Q: What does r²SCAN give for a neutral Mo vacancy (V_Mo) in NiMoP₈ (P3̄1c, #163) (Mo-rich)?
A: The formation energy is 3.40 eV.

Q: What does r²SCAN give for a neutral Se vacancy (V_Se) in ordered ZnSe₀.₅S₀.₅ (R3m, #160) (Se-rich)?
A: The formation energy is 3.49 eV.

Q: What does r²SCAN give for a neutral N vacancy (V_N) in cubic GaN (N-rich)?
A: The formation energy is 3.80 eV.

Q: What does r²SCAN give for a neutral Ba vacancy (V_Ba) in YBa₃B₉O₁₈ (P6₃/m, #176) (site 2a at 0 0 0.25, Ba-rich)?
A: The formation energy is 11.76 eV.